First-principles data

PBEsol ΔSCF on r2SCAN+rVV10 geometries run on OH-terminated amorphous InGaZnO4 (6.9 OH nm⁻²), In atom (bonded to 3 Cl, and to 2 O of the surface) of intact adsorbed InCl3, coverage 0.86 per nm² (remark: its lab check passed, but had no case like this; one small patch, and a learned potential made the glass; the surface is metastable, as it has a lower form; partly dissociated, with a bond stretched by over 18%; a bond of the surface opens) finished: In 3d5/2 core-level shift with respect to the substrate line = 1.29 eV
RPBE ΔSCF on r2SCAN+rVV10 geometries run on bare CoSi2(111) slab whose topmost trilayer is Si–Co–Si, In atom (bonded to 3 Cl, and to Co and Si of the surface) of intact adsorbed InCl3, coverage 0.91 per nm² (remark: not checked against measurements; at best metastable, as a reacted form is lower) finished: XPS chemical shift of In 3d5/2 vs. In bonded to 3 Cl in InCl3(g) (adsorbate-free surface work function added) = -3.38 eV
HSE06 ΔSCF on r2SCAN+rVV10 geometries run on OH-terminated amorphous SiO2 (4.1 OH nm⁻²), In atom (in CH3In; bonded to C, and to 2 O of the surface) of the adsorbed product of the step O-H* + O-InMe2* → (O)2InMe* + CH4 (earlier: InMe3 binds at O-H and loses Me as CH4), coverage 0.69 per nm² (remark: not checked against measurements; one small patch, and a learned potential made the glass; the surface is metastable, as it has a lower form; the product may have lower forms) finished: In 3d5/2 binding energy shift relative to In bonded to 3 C in gas-phase trimethylindium = 1.35 eV
r2SCAN ΔSCF on r2SCAN+rVV10 geometries run on clean (100) surface of silicon with p(2×2) ordering of buckled dimers, In atom (bonded to 2 Si of the surface) of reacted InCl3 (split into In (on Si) and 3 × Cl (on Si)), coverage 0.85 per nm² (remark: not checked against measurements; other products may be lower; less sure, as electrons probably drifted into a level that the hole pulls down) finished: In 3d5/2 binding energy shift relative to In bonded to 3 Cl in gas-phase InCl3 = -3.48 eV, final-state contribution to the In 3d5/2 core-level shift relative to In bonded to 3 Cl in gas-phase InCl3 = -2.81 eV